formula & symmetry & case & functional & remark & result \\
\hline
TiNb3Ru4 & Cmmm & +2% uniaxial strain along [100] & DFT-PBEsol & - & electronic DOS in a window of about ±0.2 eV centered on the Fermi energy 1.033 states/eV per atom \\
TiVO4 & I-4m2 & +1% uniaxial strain along [001] & PBE+U & - & electronic DOS in a window of about ±0.2 eV centered on the Fermi energy 0.602 states/eV per atom; spin polarization near the Fermi level 100 %; maximum atom-resolved spin moment 1.123 μ_B \\
Mg4CuO5 & No. 139 & (001) biaxial strain, ε = +2% & DFT-PBEsol & - & electronic DOS in a window of about ±0.2 eV centered on the Fermi energy 0.319 states/eV per atom; E_strained − E_unstrained 6.263 meV/atom; mean biaxial stress (tension positive) 5.431 GPa \\
HgS & Cmcm & on the lattice of PbS & vdW-DF2 & doubtful & electronic DOS in a window of about ±0.2 eV centered on the Fermi energy 0.163 states/eV per atom \\
Ag2In2Bi & Cm & - & DFT (LDA) & doubtful: it relaxed to a cell whose proportions differ from the given one's by over 8% & electronic DOS in a window of about ±0.2 eV centered on the Fermi energy 0.360 states/eV per atom \\
MgNiZn & No. 74 & at 12 GPa & DFT (r2SCAN) & - & electronic DOS in a window of about ±0.2 eV centered on the Fermi energy 0.388 states/eV per atom \\
Zr5Te4 & I4/m & - & LAK & - & electronic DOS in a window of about ±0.2 eV centered on the Fermi energy 0.567 states/eV per atom \\
Nb2S3Se & - & freestanding sheet, +2.4% in-plane biaxial strain & DFT (LDA) & - & electronic DOS in a window of about ±0.2 eV centered on the Fermi energy 0.834 states/eV per atom; E_strained − E_unstrained 14.62 meV/atom; average in-plane stress σ2D (+ tensile, − compressive) 3.182 N/m \\
TiZr2N3 & No. 164 & constrained to the HfZr2N3 lattice & AM05 & - & electronic DOS in a window of about ±0.2 eV centered on the Fermi energy 0.390 states/eV per atom \\
L12 PtNi3 & Pm-3m & - & WC & - & electronic DOS in a window of about ±0.2 eV centered on the Fermi energy 1.582 states/eV per atom; spin polarization near the Fermi level -67.65 %; maximum atom-resolved spin moment 0.746 μ_B \\
GaAlNAs & P3m1 & - & PW91 & doubtful & electronic DOS in a window of about ±0.2 eV centered on the Fermi energy 0.142 states/eV per atom \\
Ni2GeSi & No. 31 & (010) biaxial strain, ε = +2% & DFT-PBE & - & electronic DOS in a window of about ±0.2 eV centered on the Fermi energy 0.295 states/eV per atom \\
MnGaAlS4 & - & sheet & DFT-PBEsol & - & electronic DOS in a window of about ±0.2 eV centered on the Fermi energy 0.261 states/eV per atom; spin polarization near the Fermi level 17.64 %; maximum atom-resolved spin moment 3.845 μ_B \\
MnCoPtNi & No. 74 & -3% (001) biaxial strain, out-of-plane dimension fixed & WC & - & electronic DOS in a window of about ±0.2 eV centered on the Fermi energy 1.134 states/eV per atom; spin polarization near the Fermi level 33.52 %; maximum atom-resolved spin moment 2.704 μ_B \\
NbSSe & - & sheet, +1.5% biaxial strain in its plane & DFT (r2SCAN) & - & electronic DOS in a window of about ±0.2 eV centered on the Fermi energy 0.973 states/eV per atom; E_strained − E_unstrained 6.231 meV/atom; average in-plane stress σ2D (+ tensile, − compressive) 1.971 N/m \\
rock-salt ZrC & Fm-3m & - & SCAN & - & electronic DOS in a window of about ±0.2 eV centered on the Fermi energy 0.136 states/eV per atom \\